Computed values

Compound; Space group; Case; Method; Remark; Result
L21 Co2MnGa; -; molybdenum at the cobalt position (Mo_{Co}), 1 in every 16 substituted; DFT-r2SCAN; doubtful; "unit-cell parameter a 5.721 Å; average distance from the impurity site to the 8 nearest atoms 2.555 Å; volumetric strain based on volume per atom 2.302 %"
trigonal Al3 Co2 Ni1; P3m1; -; DFT-PBEsol; -; magnetization M 0.39 μB per atom
orthorhombic Ag1 Cu5; Amm2; (110) slab, 4.4 Å thick layer; EAM (force field); -; γ_surf 1.29 J/m²
trigonal Nb3 Pt2 Ti4; P-3m1; (10-10) slab, 7.7 Å thick layer; AM05; -; work function 3.39 eV
monoclinic As2 Co3 P1 Sc6; C2; -; DFT-r2SCAN; -; "crystallographic density D_x 5.098 g/cm3; ⟨d_NN⟩ 2.545 Å; unit-cell parameter a 8.485 Å; unit-cell edge length b 9.856 Å; lattice constant c 5.266 Å; conventional-cell β 111.9 °"
monoclinic C5 Ta3 V2; C2/m; (100) slab, 8.9 Å thick layer; DFT-r2SCAN; -; work function 4.19 eV
Cu1 Mg4 Zn1; -; (100) slab, with a thickness of about 13 Å; DFT-r2SCAN; -; work function 3.49 eV
GaAlSe3; C2/m; sheet, 1 layer; HSE06+D3(BJ); -; E_vac − E_VBM 6.89 eV
rhombohedral Pt3 Te8; R-3; -; r2SCAN+D3(BJ); -; density of electronic states g(E) within roughly 0.4 eV on either side of the Fermi level 0.460 states/eV per atom
tetragonal C4 Nb1 Ta2 Ti1; P4mm; (110) slab, 11.0 Å thick layer; DFT-r2SCAN; -; γ_surf 1.73 J/m²
monoclinic Ag1 Al6 Ni1 Ru2; C2; mercury at the aluminum position (Hg_{Al}) (site 4 of 6), 1 in every 18 substituted; r2SCAN+SOC; -; density of electronic states g(E) within roughly 0.4 eV on either side of the Fermi level 0.229 states/eV per atom
CoAg3Al3; R3m; neutral Ag vacancy (site 1 of 3), 28-atom cell; DFT-PBEsol; doubtful: the cells may differ in a second way, such as a distortion that only some of them made, so their differences needn't come from the stated change; "net μ_spin per cell 3.844 μB; maximum local spin moment 1.073 μB"
hexagonal N6 Nb1 Ta2 V3; P-6; neutral missing tantalum atom (Va_{Ta}) (site 2 of 2), 36-atom supercell, elemental reference states; DFT-HSE06; doubtful: it includes the strain energy of another functional's geometry; formation energy 5.36 eV
TiCu3O4; Cm; (010) surface, 4.4 Å film; DFT-PBEsol; -; work function 5.11 eV
iron monosilicide (FeSi); -; (110) slab, approximately 14 Å thick, with Os on the outermost Fe sites; rev-vdW-DF2; -; density of electronic states g(E) within roughly 0.2 eV on either side of the Fermi level 0.376 states/eV per atom
tetragonal Cs1 Cu1 K4 O2 Se1; P4/mmm; fluorine at the oxygen position (F_{O}), 1 in every 8 substituted; DFT-r2SCAN; -; "net μ_spin per cell 0.998 μB; maximum local spin moment 0.101 μB"